Computed values

## monoclinic Ca$_4$Lu$_2$Mn$_3$Al$_9$ (#5)
DFT-r2SCAN results
bulk modulus: 64 GPa

## monoclinic TaWS$_5$ (#7), spin-unpolarized
r2SCAN+rVV10 results
energy of formation: -0.86 eV per atom